Computed values

Fe3Ir [R-3m], neutral Ir vacancy, 32-atom cell by OFR2 → electronic DOS in a window of about ±0.4 eV centered on the Fermi energy 0.762 states/eV per atom, spin polarization near the Fermi level -11.63 %, net spin magnetic moment per cell 70.86 Bohr magnetons, maximum local spin moment 2.873 Bohr magnetons
MoAl₅ [C2/c, no. 15], Y dopant on a Mo site, 1-in-6 replacement by DFT (r2SCAN) → electronic DOS in a window of about ±0.4 eV centered on the Fermi energy 0.250 states/eV per atom